* BaFe2PAs (I4mm): HSE06 hybrid DFT elastic tensor component C33 100.8 GPa, elastic tensor component C44 51.54 GPa, VRH Poisson's ratio 0.238, longitudinal wave speed cL in a polycrystal 5.083 km s⁻¹, shear sound speed (polycrystalline) 2.982 km s⁻¹, Debye temperature (elastic) 374.2 K